Compound  Space group  Theory  Average of the 2 shortest interatomic distances from the Fe site [Å]
BaCaFe  P21/m, no. 11  r2SCAN  2.456